First-principles data

At the the learned potential PET-MAD, at its own relaxed structure and not DFT's level, Y2Th5O13 [P1] shows a volume in a learned potential, at its own relaxed structure of 14.92 Å³ per atom, a formation energy in a learned potential, at its own relaxed structures of -4.073 eV per atom and an energy above rivals in a learned potential, at its own relaxed structures of 22 meV per atom.
In experiments on Cu2Te (hexagonal, P6/mmm), the formation enthalpy is -41.8 kJ/mol (298 K). According to the learned potential PET-MAD, at its own relaxed structure and not DFT's, copper(I) telluride (Cu₂Te) [P4/nmm, no. 129] has a volume in a learned potential, at its own relaxed structure of 17.32 Å³ per atom, a formation energy in a learned potential, at its own relaxed structures of 0.042 eV per atom and an energy above rivals in a learned potential, at its own relaxed structures of 114 meV per atom.